With PET-MAD-S 1.6 (machine-learned potential), we obtain for the tantalum nitride Ta₂N (P6₃/mmc) an energy of formation of -0.81 eV/atom. In the lab, Ta2N (hexagonal) shows a formation enthalpy of -272.4 kJ/mol (298 K).

Calculations on Li3Mn2NiO6 (C2/m) with PBE+U yield an energy of formation of -1.99 eV/atom.

With r²SCAN, we obtain for the Au-Cu-In compound AuCu₇In₄ (P3̄m1) an energy of formation of 0.03 eV/atom.

With PBE+U, we obtain for RbIn2CoF10 (Pmma) an energy of formation of -2.70 eV/atom.

With revPBE, we obtain for the vanadium molybdenum oxide VMoO₅ (I4mm) (remark: doubtful: it includes the strain energy of another functional's geometry) an energy of formation of -1.90 eV/atom.

With PET-OMat-S+D3(BJ) (machine-learned potential), we obtain for GeN₄SiSn (Cm) an energy of formation of -0.28 eV/atom.

Calculations on the yttrium indium nitride YIn₄N₅ (I4/mmm) with PET-OMat-S (machine-learned potential) yield an energy of formation of -0.15 eV/atom.

With GGA-PBEsol, we obtain for the indium lead silicide InPbSi (P6₃/mmc) an energy of formation of 0.33 eV/atom.

Calculations on CsReSe4 (I41/amd) with MACE-MPA-0+D3(BJ) (machine-learned potential) yield an energy of formation of -0.37 eV/atom.

With r²SCAN, we obtain for the Y-Pt-Ga compound YPtGa (P6̄2m) an energy of formation of -1.19 eV/atom.

With revTPSS, we obtain for the lead bismuth niobium oxide Pb₂BiNbO₆ (Pmm2) (remark: doubtful: it includes the strain energy of another functional's geometry) an energy of formation of -1.58 eV/atom.

Calculations on WHfTe4 (P-6m2) with PET-MAD-S 1.6 (machine-learned potential) (remark: doubtful: it includes the strain energy of another functional's geometry) yield an energy of formation of -0.43 eV/atom.

Calculations on CoRh (P-6m2) with GGA-PBE yield an energy of formation of 0.04 eV/atom.

Calculations on InGaTe2 (I222) with PET-OMAD-S (machine-learned potential) yield an energy of formation of -0.22 eV/atom.

Calculations on Ge₂Ni₃PdSi₂ (Pm) with r²SCAN (remark: doubtful: it includes the strain energy of another functional's geometry) yield an energy of formation of -0.36 eV/atom.

Calculations on tetragonal HfO₂ with LDA (remark: doubtful: it includes the strain energy of another functional's geometry) yield an energy of formation of -3.86 eV/atom. In experiments on HfO2 (monoclinic, P21/c), the formation enthalpy is -1144.7 kJ/mol (298 K).

With rSCAN, we obtain for GaGe₂SbTe₅ (Cm) (remark: doubtful: it includes the strain energy of another functional's geometry) an energy of formation of -0.07 eV/atom.

Calculations on the chromium silver telluride Cr₂AgTe₄ (Fd3̄m) with GGA-PBE (remark: doubtful: it includes the strain energy of another functional's geometry) yield an energy of formation of -0.20 eV/atom.

Calculations on SSe₅Ti₃ (P3m1) with rev-vdW-DF2 yield an energy of formation of -1.21 eV/atom.

With GGA-PBE, we obtain for W6ZnSiS6 (P-6) an energy of formation of -0.12 eV/atom.

Calculations on BrPSn (P3m1) with r2SCAN+rVV10 yield an energy of formation of -0.30 eV/atom.

Calculations on O₄Se₂Si₃ (C2) with WC yield an energy of formation of -1.79 eV/atom.

With GGA-PBE, we obtain for the V-Ag-Zn compound V₆Ag₆Zn (R3̄m) an energy of formation of 0.48 eV/atom.

Calculations on Zr2Ni8AgGa (R3m) with GGA-PBE yield an energy of formation of -0.40 eV/atom.

With PET-OMat-S (machine-learned potential), we obtain for the tin vanadium germanide SnVGe₂ (P4̄m2) an energy of formation of 0.50 eV/atom.

With r²SCAN, we obtain for cubic perovskite NbO₃Sr an energy of formation of -3.14 eV/atom.

Calculations on Sr2HfTiO6 (P4/mmm) with SCAN (remark: doubtful: it includes the strain energy of another functional's geometry) yield an energy of formation of -3.62 eV/atom.

Calculations on the Mn-Li compound MnLi (Pm3̄m) with LDA (remark: doubtful: it includes the strain energy of another functional's geometry) yield an energy of formation of 0.83 eV/atom.

Calculations on ordered ZnSe₀.₇₅Te₀.₂₅ (Cm) with PET-OMAD-S (machine-learned potential) yield an energy of formation of -0.59 eV/atom.

With r²SCAN, we obtain for NbSn3S8 (R-3m) an energy of formation of -0.62 eV/atom.

With SevenNet-0 (machine-learned potential), we obtain for the strontium calcium tantalum oxide SrCaTa₂O₆ (I4̄2m) an energy of formation of -2.85 eV/atom.

Calculations on the Pd-Ni compound PdNi₄ (R3̄m) (spins ferromagnetic) with GGA-PBEsol yield an energy of formation of 0.07 eV/atom.